First-principles data

Calculations on the (110) orthorhombic CuAgO4 surface (Imma) (thickness t = 4.1 Å) with PBE+D3(BJ) yield a N(E) within ~0.2 eV of E_F of 1.022 states/eV per atom.
Calculations on a 2D sheet of monoclinic SnHfSe2Te2 (Pm) (1L) with LDA yield a N(E) within ~0.2 eV of E_F of 0.254 states/eV per atom.
With PBEsol, we obtain for the (10-10) AlZr2N MAX phase surface (thickness t = 8.4 Å) a N(E) within ~0.2 eV of E_F of 0.706 states/eV per atom.
Calculations on the (0001) surface of Fe2O3 (R-3c) (8.9 Å film) with PBE (remark: doubtful) yield a N(E) within ~0.2 eV of E_F of 0.888 states/eV per atom and a spin polarisation near the Fermi level of -70.54 %.